Calculated properties

DFT-PBEsol run on half-Heusler titanium cobalt antimonide finished: electron effective mass = 2.03 m₀
DFT-PBEsol run on K3LiI4 (space group Pm-3m) finished: electron effective mass = 0.37 m₀
DFT (LDA) run on GeSiO4 (space group I-4) finished: electron effective mass = 0.53 m₀
DFT-PBEsol run on ScAuSi (space group F-43m) finished: electron effective mass = 0.63 m₀
DFT-PBEsol run on MgZnO2 (space group R3m) finished: electron effective mass = 0.24 m₀
DFT-PBE run on frankdicksonite (barium fluoride), at 10 gigapascals finished: electron effective mass = 0.47 m₀
DFT-PBE run on zinc-blende GaP (space group F-43m), -0.8% biaxial strain in the (001) plane (remark: doubtful) finished: electron effective mass = 0.31 m₀ [expt.: unstrained GaP (F-43m): electron mass 0.254 m_e]
mBJ run on MgZn2Se2Te (space group P3m1), at the lattice parameters of CdZn2Se2Te finished: electron effective mass = 0.23 m₀